{"formula": "isolated slab with 6 metal-atom layers built from bulk antipolar Pbca Hf₀.₅Zr₀.₅O₂ in the (100) orientation", "case": "indexed on a 10.0 × 5.2 × 5.1 Å cell, Hf and Zr in alternate planes, at -1.5% biaxial strain, bare", "xc": "HSE06 on r²SCAN+rVV10 geometries", "remark": "not checked against measurements; the k-mesh can miss a band edge", "ionisation energy I measured to the upper of the slab's two vacuum levels [eV]": 8.22, "ionization potential (IP) at the face with the lower vacuum level [eV]": 7.90, "χ (face with higher E_vac) [eV]": 3.11, "electron affinity (EA) on the lower-vacuum-level side [eV]": 2.79, "calculated band-gap energy (counting any surface states) [eV]": 5.11}
{"formula": "freestanding HfO₂ membrane with (001) faces and 6 cation layers, derived from the tetragonal P42/nmc polymorph", "case": "indexed on a 3.6 × 3.6 × 5.2 Å cell, bare", "xc": "r²SCAN+rVV10", "remark": "not checked against measurements; the k-mesh can miss a band edge", "mean ionization potential (IP) of the top and bottom surfaces [eV]": 7.68, "E_ea averaged over the two sides [eV]": 3.45, "calculated band-gap energy (counting any surface states) [eV]": 4.23}
{"formula": "a free-standing (100) film of 6 cation layers cut from antipolar orthorhombic (Pbca) ZrO2", "case": "indexed on a 10.1 × 5.3 × 5.1 Å cell, with 2 HF taken up on each face per 27 Å² cell", "xc": "HSE06 on r²SCAN+rVV10 geometries", "remark": "this method missed its lab check; sensitive to the arrangement of H; the k-mesh can miss a band edge", "ionization energy from the bulk VBM averaged over both surfaces [eV]": 8.89}